Simulation summary

Task: estimate the r2SCAN result for ReTe2 [Pa-3].
Answer: net moment 0.34 μB/atom

Task: estimate the r2SCAN+rVV10 result for BrFPd [P3m1].
Answer: net moment 0.00 μB/atom

Task: estimate the r2SCAN+U result for NiMnO2 [Fd-3m].
Answer: net moment 0.00 μB/atom

Task: estimate the r2SCAN+U result for AcFNiO2 [I4/mcm].
Answer: net moment 0.00 μB/atom

Task: estimate the r2SCAN+U+rVV10 result for Cl7TcW [C2/m].
Answer: net moment 0.67 μB/atom

Task: estimate the r2SCAN result for P3Sn [R-3m].
Answer: net moment 0.00 μB/atom

Task: estimate the r2SCAN result for Cs2SnTe4Zn [I-42m].
Answer: net moment 0.00 μB/atom

Q: What does r2SCAN give for LiS2Sb [Pnma]?
A: The net moment is 0.00 μB/atom.